{"formula": "D0a NbNi3", "xc": "DFT (r2SCAN)", "modulus of elasticity in shear [GPa]": 84, "elastic modulus (E) [GPa]": 225}
{"formula": "marshite (CuI)", "xc": "r2SCAN+rVV10", "modulus of elasticity in shear [GPa]": 15, "elastic modulus (E) [GPa]": 42}
{"formula": "LaNaO4Ti", "sg": "P4/nmm, no. 129", "xc": "DFT (r2SCAN)", "modulus of elasticity in shear [GPa]": 55, "elastic modulus (E) [GPa]": 144}
{"formula": "Nb3SnH", "sg": "Ama2", "xc": "DFT (r2SCAN)", "modulus of elasticity in shear [GPa]": 84, "elastic modulus (E) [GPa]": 218}
{"formula": "Al7Ti6", "sg": "R-3m, no. 166", "xc": "DFT (PBEsol)", "modulus of elasticity in shear [GPa]": 94, "elastic modulus (E) [GPa]": 223}
{"formula": "Ba5OS4", "sg": "I4, no. 79", "xc": "r2SCAN+rVV10", "modulus of elasticity in shear [GPa]": 26, "elastic modulus (E) [GPa]": 65}
{"formula": "Ba2CrNbO6", "sg": "P63/mmc, no. 194", "xc": "DFT (r2SCAN)", "modulus of elasticity in shear [GPa]": 92, "elastic modulus (E) [GPa]": 228}
{"formula": "Rh2Ru3", "sg": "P21/m, no. 11", "xc": "DFT (r2SCAN)", "modulus of elasticity in shear [GPa]": 195, "elastic modulus (E) [GPa]": 485}
{"formula": "Ca3Fe4O24V6", "sg": "P-1, no. 2", "xc": "r2SCAN+U", "modulus of elasticity in shear [GPa]": 37, "elastic modulus (E) [GPa]": 98}
{"formula": "N3TaTh", "sg": "Pnma, no. 62", "xc": "r2SCAN+rVV10", "modulus of elasticity in shear [GPa]": 142, "elastic modulus (E) [GPa]": 361}
{"formula": "Ga2N2Ti3V", "sg": "P3m1, no. 156", "xc": "DFT (r2SCAN)", "modulus of elasticity in shear [GPa]": 123, "elastic modulus (E) [GPa]": 297}
{"formula": "La3PI3", "sg": "I4132", "xc": "DFT (r2SCAN)", "modulus of elasticity in shear [GPa]": 19, "elastic modulus (E) [GPa]": 49}
{"formula": "langasite-type Ba3Ga3NbO14Si2", "xc": "DFT (r2SCAN)", "modulus of elasticity in shear [GPa]": 48, "elastic modulus (E) [GPa]": 124}
{"formula": "Sr2LaPt", "sg": "P4/nmm", "xc": "DFT (r2SCAN)", "modulus of elasticity in shear [GPa]": 14, "elastic modulus (E) [GPa]": 35}
{"formula": "columbite-type O6V2Zn", "xc": "r2SCAN+U", "modulus of elasticity in shear [GPa]": 62, "elastic modulus (E) [GPa]": 166}
{"formula": "Cr5Se4Te4", "sg": "C2/m, no. 12", "xc": "DFT (r2SCAN)", "modulus of elasticity in shear [GPa]": 26, "elastic modulus (E) [GPa]": 66}
{"formula": "LiNZn", "sg": "F-43m, no. 216", "xc": "r2SCAN+rVV10", "modulus of elasticity in shear [GPa]": 97, "elastic modulus (E) [GPa]": 234}
{"formula": "Nb5Si3", "sg": "I4/mcm, no. 140", "xc": "DFT (r2SCAN)", "modulus of elasticity in shear [GPa]": 113, "elastic modulus (E) [GPa]": 285, "experimental value": "Young's modulus = 330 GPa"}
{"formula": "orthorhombic PdSe2", "xc": "r2SCAN+rVV10", "modulus of elasticity in shear [GPa]": 22, "elastic modulus (E) [GPa]": 57}
{"formula": "Ge3Rh2", "sg": "P63/mmc, no. 194", "xc": "DFT (r2SCAN)", "modulus of elasticity in shear [GPa]": 50, "elastic modulus (E) [GPa]": 134}
{"formula": "S4Te2Zr3", "sg": "P3m1, no. 156", "xc": "DFT (r2SCAN)", "modulus of elasticity in shear [GPa]": 16, "elastic modulus (E) [GPa]": 39}
{"formula": "Fe2(C2O4)(HPO4)2·2H2O", "sg": "P-1", "xc": "r2SCAN+U+rVV10", "modulus of elasticity in shear [GPa]": 23, "elastic modulus (E) [GPa]": 60}
{"formula": "GdO2Sc", "sg": "R-3m, no. 166", "xc": "DFT (r2SCAN)", "modulus of elasticity in shear [GPa]": 103, "elastic modulus (E) [GPa]": 252}
{"formula": "Al2Cu3Li3", "sg": "R3m, no. 160", "xc": "DFT (r2SCAN)", "modulus of elasticity in shear [GPa]": 41, "elastic modulus (E) [GPa]": 103}